{"compound": "Na3LiTeO5", "space_group": "P-1", "method": "HSE06", "calculated band gap Eg [eV]": 4.34}
{"compound": "BiOS", "space_group": "I4/mmm", "method": "G0W0 with spin-orbit coupling", "calculated band gap Eg [eV]": 1.02}
{"compound": "CaGe2O5", "space_group": "P-1", "method": "DD-r2SCANH with spin-orbit coupling", "calculated band gap Eg [eV]": 6.20}
{"compound": "BaGd2CuO5", "space_group": "Pnma", "method": "HSE06", "calculated band gap Eg [eV]": 3.63}
{"compound": "TlPd2Se3", "space_group": "P-3m1", "method": "HSE06", "calculated band gap Eg [eV]": 0.11}
{"compound": "Sr3TeO6", "space_group": "P21/c", "method": "DD-RSH-CAM with spin-orbit coupling", "calculated band gap Eg [eV]": 7.02}
{"compound": "RbLaW2O8", "space_group": "C2/m", "method": "HSE06", "calculated band gap Eg [eV]": 5.28}
{"compound": "MgBeTe2", "space_group": "I-42d", "method": "QSGW", "calculated band gap Eg [eV]": 3.91}